B3LYP-D4/C-PCM gives the reaction intermediate for Ge–Si bond cleavage by OH⁻ in the SiGe cluster model Ge(SiH3)F2-SiH3 in aqueous solution (3 further explicit waters, etchant at 1 mol/L, associative path; at this point: adduct) a Ge–Si(leaving group) distance of 2.402 Å, a d(Ge–O) of the new bond of 1.848 Å and an angle of the new bond relative to the bond to the leaving group of 119 deg.
LAK on r2SCAN geometries gives an O atom (bonded to 4 In; to 3 In without the defect; 3.67 Å from the defect) at interstitial H (charge -1; as a hydroxyl; nearest metals In at 2.4 Å, In at 2.5 Å, In at 2.6 Å, In at 2.7 Å and In at 2.9 Å) in amorphous 10:1:1 indium-gallium-zinc oxide (remark: such values missed their lab check; a learned potential made the glass; the structure isn't a minimum in HSE06; it may ionize in a larger cell; metals trap two of the electrons, and in HSE06 such forms are almost never as stable as charge +1; includes a lasting rearrangement of the glass) a nuclear quadrupole coupling constant C_Q of ¹⁷O of -1.92 MHz.
PBEsol predicts that polar orthorhombic (Pca21) Hf0.5Zr0.5O2 with Ti on 6.25% of the cation sites ((001) film at 0% biaxial strain, one quasi-random Hf15Zr15Ti2O64 cell, single domain, axis 1 the long one and 3 along the polarization as counted from fluorite) (remark: not checked against measurements) has an elastic tensor component C44 of 83 GPa, an elastic tensor component C55 of 80 GPa and an elastic tensor component C66 of 123 GPa.
LAK on r2SCAN geometries gives an In atom (neighbours O at 2.06, 2.08, 2.14, 2.25 and 2.38 Å; nearest metal In at 3.19 Å; 2.09 Å from the defect) at an O vacancy (charge +1; the missing O was bonded to 4 In; nearest metals In at 2.1 Å, In at 2.1 Å, In at 2.4 Å, In at 2.4 Å and Ga at 3.8 Å) in a-InGaO (In:Ga = 2:1) (remark: a learned potential made the glass; it may ionize in a larger cell) a l = 0 component of the spin population in the atom's PAW augmentation sphere of 0.034 electrons, a p contribution to the atom's net spin in its projector augmented-wave (PAW) sphere of 0.038 electrons and a net spin of d character in the atom's projector augmented-wave sphere of 0.012 electrons.